TASK predicts that orthorhombic SrCaHf2O6 [Imm2, no. 44] (remark: doubtful) has a hole effective mass (harmonic mean over directions) of 2.032 mₑ.
LDA gives trigonal CdZnSSe [P3m1, no. 156] (same cell size and shape as MgZnSSe) a hole effective mass (harmonic mean over directions) of 0.294 mₑ.
PBEsol gives monoclinic Sn2GeSi3N8 [Pm, no. 6] (ε_biax = -3% in the (001) plane) (remark: doubtful) a hole effective mass (harmonic mean over directions) of 2.151 mₑ.
LDA gives orthorhombic TiSiO4 [Cmmm, no. 65] (ε_biax = +0.5% in the (010) plane) a hole effective mass (harmonic mean over directions) of 1.901 mₑ.